First-principles data

Compound & Symmetry & Theory & Intrinsic a-axis conductivity normalised by the relaxation time τ at 900 K [×10¹⁸ per Ω m s] & σ_b/τ (undoped, 900 K) [×10¹⁸ per Ω m s] & Relaxation-time-normalized electrical conductivity of the undoped crystal parallel to the c axis at 900 K [×10¹⁸ per Ω m s] \\
\hline
Ba₂BiInS₅ & Cmc2₁ & HSE06 + spin-orbit coupling & 5.7e-05 & 6.5e-06 & 1.6e-05 \\